r2SCAN predicts that an O atom (bonded to 2 In and 1 Ga; 3.99 Å from the defect) at interstitial H (charge +1; as a hydroxyl; nearest metals In at 2.6 Å, In at 2.6 Å, In at 2.7 Å, In at 3.2 Å and In at 3.5 Å) in amorphous oxide with a metal composition of In:Ga:Zn = 4:1:1 (remark: such values missed their lab check; a learned potential made the glass; the structure isn't a minimum in HSE06) has an oxygen-17 quadrupolar coupling C_Q of 5.01 MHz and a quadrupolar asymmetry of 0.28.
r2SCAN-D4//ωB97X-D3(BJ) gives the gas-phase dissociative electron attachment e⁻ + Mo(NtBu)2Br2 → Mo(NtBu)Br2 + NtBu⁻ (remark: not checked against measurements; the double hybrid and the other functionals disagree) a thermodynamic threshold (T = 0 K) of 4.19 eV.
r2SCAN predicts that Sn at the Σ9 (114)[1-10] symmetric tilt grain boundary in bcc Mo (substituting for Mo, 1.19 solute atoms per nm²) has a minimum Sn–Mo separation of 2.81 Å, a net Bader charge of the Sn solute atom of -0.05 e and a grain boundary expansion relative to the clean boundary, measured along the boundary normal of 0.05 Å.
ωB97M-V//ωB97X-D3(BJ) predicts that the gas-phase dissociative electron attachment e⁻ + (SiMe2OMe)2O → CH3OSi(CH3)OSi(CH3)2OCH3 + CH3⁻ (parent molecule: 1,3-dimethoxytetramethyldisiloxane) (remark: not checked against measurements) has a thermodynamic threshold (T = 0 K) of 4.10 eV.
CCSD(T) with measured sublimation enthalpies and rev-vdW-DF2's formation energy of the solid gives the reaction NbH3Cp2(g) + 2 SiH3CH3(g) → NbSi2(s) + 2 CpH(g) + 5/2 H2(g) + 2 CH4(g) a reaction enthalpy at 298 K of -1.42 eV.
r2SCAN molecular dynamics gives the recoil ejection of NH from the surface of (0001) face of β-Si3N4 with 6.0 × 10¹⁴ OH/cm² and 6.0 × 10¹⁴ NH/cm² (surface-normal impulse toward the vacuum on all of NH, linked to the slab by 2 N–Si bonds, its N located 1.35 Å below the uppermost atom, 1.50 nm² cell at 0 K) (remark: not checked against measurements) an outward translational energy of desorbed NH (estimated, 11.47 eV recoil) of 0.47 eV and an outward translational energy of desorbed NH (estimated, 11.92 eV recoil) of 1.21 eV.
r2SCAN+rVV10//rev-vdW-DF2 gives Al(C2H5)3(ads) → Al(C2H5)2(ads) + C2H5(ads) on θ-CuAl2(001) (Al termination, C2H5 precoverage 4.1 nm⁻²) (cell cross-section 1.46 nm^2) (remark: the same calculation in rev-vdW-DF2 missed its lab check on clean surfaces' barriers; the layer rearranges into a higher form than its reference, and a lower one may exist; getting through the layer probably has a higher barrier) an E_a,app (from the gas-phase reactant) of -0.35 eV.
rev-vdW-DF2 predicts that adsorbed N2H4 on bare Rh(111) (undissociated, 1.01 molecules/nm²) (remark: the same calculation in r2SCAN+rVV10 missed its lab check) has an E_ad (negative values indicate attraction to the surface) of -1.58 eV.
RPBE on r2SCAN+rVV10 geometries gives a wurtzite Al0.67Sc0.33N(0001) capacitor with short-circuited Al(111) electrodes (8 cation planes thick, ordered alloy with zigzag chains of the rarer cation, fcc Al strained to fit the film, abrupt single-domain model, with 2/3 N added for each outermost cation at its top interface, polarized away from the top interface) (remark: the same calculation in HSE06 missed its lab check; an electrode reconstructed) a φ_Bn at the interface where P points from the electrode into the film of 0.85 eV, an n-type Schottky barrier with polarisation pointing towards the interface of 0.91 eV, a depth of the valence-band maximum below the electrode Fermi level (P away from the interface) of 2.10 eV and a hole barrier height for polarization directed toward the interface of 2.04 eV.
CCSD(T)//ωB97X-D3(BJ) predicts that the process e⁻ + CF3CH2CH3 → CF3CH2 + CH3⁻ (dissociative attachment, gas phase) (parent molecule: 1,1,1-trifluoropropane) (remark: not checked against measurements) has a thermodynamic threshold (T = 0 K) of 3.92 eV.
r2SCAN+rVV10 predicts that one Ag atom on free-standing pristine monolayer 1H-MoS2, at 2% biaxial tension (where it lands) (remark: this method missed its lab check) has a distance from the sheet's mid-plane of 3.29 Å.
HSE06 (relaxed in HSE06) predicts that a single Cl-for-O substitution in a low-density model of amorphous InGaZnO4 at 5.24 g/cm³ (site: O, original bonds: O–Ga 1.81 Å, O–Ga 1.86 Å, O–Zn 2.00 Å) (remark: a learned potential made the glass; not checked against measurements; one site in one model; the ion has left its site, so it's more like an interstitial near a neutral vacancy) has a (+/−) charge transition level below the CBM of -0.49 eV.
LAK predicts that a TiN(001)/amorphous Al2O3/TiN(001) structure with its oxygen content raised by 5.2 atoms per nm² (the stack's interface 1) (remark: one small model of the interface; the same calculation in HSE06 failed its lab check on electron barriers) has an energy separation of the Fermi level above the oxide valence band maximum of 1.30 eV.
r2SCAN on HSE06 geometries predicts that the Fe interstitial in α-aluminum(III) oxide (charge 0, spin 1, about S6 symmetry, nucleus: Al with 6 O at 1.85 to 1.98 Å, 2.79 Å from the atom with the most spin, mean of 6 alike) (remark: the isotropic part lacks core polarization) has a ²⁷Al Fermi contact coupling A_iso of -1.18 MHz and a ²⁷Al dipolar hyperfine coupling b (A_∥ = a_iso + 2b) of 0.86 MHz.
CCSD(T)//ωB97X-D3(BJ) predicts that the gas-phase dissociative ionization e⁻ + NiI(NH2) → NiI⁺ + NH2 + 2 e⁻ (remark: not checked against measurements; a ground state's spin is unsure) has a thermodynamic threshold (T = 0 K) of 11.60 eV.
ωB97M-V/SMD//B3LYP-D4 gives low-k OSG Si-O scission by HF2⁻(aq) with NH4⁺(aq) (cluster model Si(CH3)(OH)2-OSiH3) (3 additional explicit water molecules, 1 M preassociated etchant, associative pathway) (remark: this method missed its lab check) a gas-phase electronic component of the free-energy barrier at 25 °C of -22.9 kJ/mol, a continuum solvation term of the activation Gibbs energy ΔG‡ at 25 °C of 17.0 kJ/mol, a ZPE correction to the activation free energy at 25 °C of 19.4 kJ/mol, a thermal enthalpy contribution to the Gibbs free energy of activation at 25 °C of -7.1 kJ/mol and an activation entropy term −TΔS‡ at 25 °C of 66.8 kJ/mol.
r2SCAN+rVV10 gives Rh_4 on low-temperature (α) cristobalite SiO2(101), 4.9 F·nm⁻² (adsorbed without reacting with the surface) (remark: this method missed its lab check; rests on an intact structure that is metastable against reacting with the surface; the flat form isn't level) an energy of the heaped or upright form less the flat-lying form of -0.47 eV.
ωB97X-D3(BJ) predicts that gaseous SiF2(OtBu)⁻ (singlet, anion of: (tert-butoxo)difluorosilicon) has a Hirshfeld charge on Si of -0.03 e, a per-atom F Hirshfeld charge of -0.30 e and an OtBu Hirshfeld charge of -0.39 e.
ωB97M-V/C-PCM//B3LYP-D4 predicts that the aqueous cleavage of the Si-Si bond of SiH(SiH3)2-SiH3 (a cluster model of silicon) by two HF (3 further explicit waters, etchant at 1 mol/L, its parts already together, associative path) (remark: this method missed its lab check; the change with temperature is unreliable) has a decadic logarithm of the Eyring–Polanyi rate per bond in s⁻¹ at 80 °C with the pre-formed etchant complex at 1 mol dm⁻³ of -10.4.
r2SCAN-D4//PBE0-D3(BJ) gives the gas-phase reaction CoCp2 → CoCp + Cp (remark: not checked against measurements; a ground state's spin is unsure) a molar enthalpy of reaction at 298 K of 388.5 kJ/mol.
ωB97X-D3(BJ) predicts that gaseous SeOCl (name: chlorooxoselenium) has an ω_harm (mode 1 of 3, numbered by increasing wavenumber) of 253 1/cm, an ω_harm (mode 2 of 3, numbered by increasing wavenumber) of 415 1/cm and an ω_harm (mode 3 of 3, numbered by increasing wavenumber) of 985 1/cm.
optB88-vdW//rev-vdW-DF2 gives the reaction Mo(C6H6)* → Mo* + C6H6* on Mo/N-terminated β-Mo2N(001) (remark: this method puts whole depositions too far uphill) an energy change of the surface reaction, each species adsorbed on its own of -0.19 eV.
r2SCAN+rVV10 predicts that H2O adsorbed on a full inhibitor layer of (dimethylamino)trimethylsilane (bound by SiMe3(NMe2) → SiC5H14N* + ½ H2; 1.8 per nm²) on bare Pt(111) (1.67 nm² cell) has an adsorption-induced dipole moment per cell, positive if its positive end points away from the surface of -0.18 e Å, a work function change upon adsorption of 0.20 eV, a zero-point vibrational energy correction to E_ads of 0.05 eV and a molar entropy of adsorption (harmonic) at 250 °C and 1 bar of -123 J/(mol K).
r2SCAN gives Mo at the Ru(0001)/Ta-terminated WC-type TaN(0001) coincidence interface (Γ = 1/1.01 atoms/nm², 16:13 interface supercell, twisted by 13.9°, TaN lattice strained 2.2% and 2.2%) (remark: not checked against measurements; an idealized interface, with no sites tried inside the TaN; the host has moments that may be an artifact; the conductor would break within itself first) a fracture-surface segregation energy of a solute in Ru, from a bulk substitutional site to the Ru fracture surface, negative if bound of -0.44 eV.